optB88-vdW//r2SCAN+rVV10 gives tricarbonyl(trimethylenemethane)ruthenium adsorbed on a full inhibitor layer of butanethiol (bound by BuSH + OH* → C4H9S* + H2O; 5.7 per nm²), less one molecule per cell, on OH-covered wurtzite CoO(0001) (5.7 bridging OH/nm²) as a model for the native oxide on Co (1.40 nm² supercell) (remark: not checked against measurements; this method nearly closes the oxide's gap) an E_ads of the molecule (negative = bound) of -0.66 eV.

transition-state theory on optB88-vdW//r2SCAN+rVV10 predicts that the reaction RuCpEt(CO)2 → Ru(C5H5)(CO)2* + Et* (RuCpEt(CO)2 = dicarbonyl(cyclopentadienyl)(ethyl)ruthenium) at a full inhibitor layer of acetic acid (bound by AcOH → C2H3O2* + ½ H2; 5.6 per nm²), less one molecule per cell, on clean (100) surface of TiN (1.78 nm² supercell, gas pressure 10 Pa) (remark: not checked against measurements; the product can fall back, so it assumes a further step that takes 1 s; with estimated vibrations) has a log10(r_net / s⁻¹) per site at 150 °C, competing reactions neglected of -10.8, a log10(r_net / s⁻¹) per site at 250 °C, competing reactions neglected of -10.6 and a log10(r_net / s⁻¹) per site at 350 °C, competing reactions neglected of -11.3.

transition-state theory on optB88-vdW//r2SCAN+rVV10 predicts that dimethylbis(methylcyclopentadienyl)hafnium adsorbed on a full inhibitor layer of acetylacetone (enol) (bound by Hacac + OH* → C5H7O2* + H2O; 3.3 per nm²), less one molecule per cell, on OH-terminated amorphous HfO2 (6.7 OH nm⁻²) (1.19 nm² supercell, gas pressure 10 Pa) (remark: not checked against measurements; one patch of a glass that a learned potential made; with estimated vibrations) has a common logarithm of the fraction of sites occupied by the intact molecule at equilibrium at 250 °C, disregarding reactions of -6.3.

r2SCAN+rVV10 gives the reaction Ta(NtBu)(NMe2)3 → Ta(NtBu)(NMe2)2* + NMe2* (Ta(NtBu)(NMe2)3 = (tert-butylimido)tris(dimethylamido)tantalum) at a full inhibitor layer of aniline (bound by aniline → C6H6N* + ½ H2; 2.7 per nm²), less one molecule per cell, on bare W(110) slab (1.48 nm² supercell) (remark: not checked against measurements; its electronic state is in doubt) an E_a from the adsorbed state of 0.95 eV.